DFT results

When Yb3PbC (Pm-3m) is calculated with r²SCAN (remark: doubtful: two programs disagree under PBEsol), the mean atomic volume is 24.0 Å3/atom.

When Au₃Ag (I4/mmm) is calculated with HSE06, the density of states N(E) averaged over approximately E_F ± 0.2 eV is 0.227 states/eV per atom, the average band velocity magnitude at E_F is 14.79 10⁵ m/s, the modulus of rigidity (Hill average) is 28.12 GPa, the Young's modulus E in the Hill approximation is 78.69 GPa, the c11 is 151.6 GPa and the c12 is 121.1 GPa.

We ran rev-vdW-DF2 on Zr₂TiS₂Se₄ (P3m1) and found that its density of states N(E) averaged over approximately E_F ± 0.2 eV is 0.165 states/eV per atom.

When Ga₄Al₃InAs₆P₂ (Cm) is calculated with PET-OMAD-S (machine-learned potential), the modulus of rigidity (Hill average) is 35.74 GPa, the Young's modulus E in the Hill approximation is 91.00 GPa, the ν_VRH is 0.273, the H_V (empirical estimate) is 5.397 GPa, the polycrystalline longitudinal sound velocity is 5.047 km/s and the transverse elastic wave velocity in the polycrystal is 2.821 km/s.

When HgZnSe₂ (Pm) is calculated with HSE06, the calculated E_g is 0.95 eV.

When Ga₂Sn₄BiAs (P1) is calculated with PET-OMat-S (machine-learned potential), the transverse elastic wave velocity in the polycrystal is 1.797 km/s and the elastic Debye temperature θ_D is 186.4 K.

We ran PBEsol on YLuSb (P4/nmm) (lattice parameters set to YScSb values) and found that its c33 is 193.8 GPa, its c44 is 38.91 GPa, its ν_VRH is 0.279, its polycrystalline longitudinal sound velocity is 4.190 km/s, its transverse elastic wave velocity in the polycrystal is 2.319 km/s and its elastic Debye temperature θ_D is 263.8 K.

We ran rSCAN on LaLuAl₂O₆ (P4/mmm) and found that its calculated E_g is 3.79 eV.